Simulation summary

* tetragonal IrRuYSi2 (I-4m2): r²SCAN+SOC density of states within about 0.4 eV of the Fermi energy 0.327 states/eV per atom
* FeRhNi2 (P4/mmm), neutral Rh vacancy, 32-atom cell: r2SCAN density of states within about 0.4 eV of the Fermi energy 0.672 states/eV per atom, spin polarization near the Fermi level -41.04 %, total magnetic moment per cell 42.67 Bohr magnetons, largest on-site spin moment 3.299 Bohr magnetons
* triclinic Ni4Pt2Mn (P-1): HSE06 (remark: doubtful: the run may have ended in a false, metastable or unconverged electronic or spin state) density of states within about 0.4 eV of the Fermi energy 0.340 states/eV per atom, spin polarization near the Fermi level -27.71 %, largest on-site spin moment 4.145 Bohr magnetons
* hexagonal Ti5Ge3 (P63/mcm), Al(Ge), 1 in 12: MS0 density of states within about 0.4 eV of the Fermi energy 0.632 states/eV per atom
* Mg2Pd3As2 (C2/m), neutral As vacancy, 28-atom cell: MVS density of states within about 0.4 eV of the Fermi energy 0.365 states/eV per atom
* rhombohedral InZnPd4Sc2 (R-3m), Hf(Sc), 1 in 8: HSE12s density of states within about 0.4 eV of the Fermi energy 0.415 states/eV per atom
* rhombohedral GaPt3Sc4 (R-3m), v(Sc)^0 (8-fold site), 32-atom cell: r2SCAN density of states within about 0.4 eV of the Fermi energy 0.577 states/eV per atom
* hexagonal Ni2MgTe3 (P6322): r2SCAN density of states within about 0.4 eV of the Fermi energy 0.577 states/eV per atom, maximum phonon frequency at Γ (simulation cell) 275.9 1/cm